r2SCAN shifted to the HSE06 gap predicts that YRuO3 [Pnma] has a refractive index at 589 nm (along a) of 4.51, a refractive index at 589 nm (along b) of 4.13 and a refractive index at 589 nm (along c) of 4.46.